{"formula": "ternary skutterudite Rh2Ge3Se3", "sg": "R-3", "case": "(10-11) surface, ending in half a plane of Ge2Se2 over GeSe2, Ge, 4 Rh, Ge, GeSe2, Ge2Se2 and GeSe2", "xc": "r²SCAN", "tensile surface stress τ averaged over in-plane directions [N/m]": 0.3}